Calculated properties

WRh₂Pd in Pmmn; r2SCAN; intensity reflection coefficient at 450 nm 65 %; intensity reflection coefficient at 550 nm 62 %; intensity reflection coefficient at 633 nm 59 %; intensity reflection coefficient at 650 nm 59 %